Simulation summary

## GeBiSbTe4, 2D form, strained -1% along both in-plane axes
HSE06 results
remark: doubtful
conduction band minimum below the vacuum level: 4.2 eV

## cubic hafnium(IV) oxide [Fm-3m, #225]
LAK results
computed VBM–CBM gap: 4.6 eV
measured: HfO2 (phase not stated): band gap 5.8 eV (approximate)

## divanadium pentoxide [P21/c, #14]
r²SCAN results
hole effective mass (harmonic mean over directions): 3.478 m₀

## HfBaO2 [R3m, #160]
SCAN results
remark: doubtful: it includes the strain energy of another functional's geometry
formation energy: -2.5 eV per atom

## MnAg7As4 [P-42m, #111]
MACE-MPA-0 (machine-learned potential) results
volume: 21 Å³/atom

## Mn5HgSe2Te4 [P3m1, #156]
PET-OMat-S (machine-learned potential) results
C44: 9.98 GPa
Poisson's ratio (Hill): 0.363
longitudinal sound velocity v_l (polycrystalline): 3.093 km s⁻¹
S-wave velocity of the polycrystalline material: 1.435 km s⁻¹
Θ_D (elastic): 153.4 K

## SiGe2N4 [R3m, #160]
PBE results
crystallographic density D_x: 5.626 g/cm3
mean NN distance: 1.886 angstrom
length of lattice vector a: 5.766 angstrom
c: 14.11 angstrom
mean distance between the Si site and its first-shell neighbors: 1.893 angstrom

## ordered WTe0.75S1.25, 2D form, strained -0.75% along both in-plane axes
PBEsol results
density of electronic states g(E) within roughly 0.2 eV on either side of the Fermi level: 0.256 states/eV per atom
energy relative to the unstrained structure: 1.973 meV/atom
mean in-plane stress (σ_xx + σ_yy)/2 (negative in compression): -1.074 N/m

## WTaN2 [P-3m1, #164]
PBE results
density of electronic states g(E) within roughly 0.2 eV on either side of the Fermi level: 0.416 states/eV per atom
Fermi-surface average of v_F: 5.896 10⁵ m/s

## ordered In0.75Al0.25P0.5As0.5 [Pm, #6]
PBEsol results
computed minimum direct band gap: 0.382 eV

## Pb2HfZrO6 [P4mm], -0.8% biaxial strain in the (110) plane
r²SCAN results
lattice strain perpendicular to the (110) planes: 0.522 %

## ScAl3N4 [Cm]
PBE results
effective mass of electrons: 0.32 m₀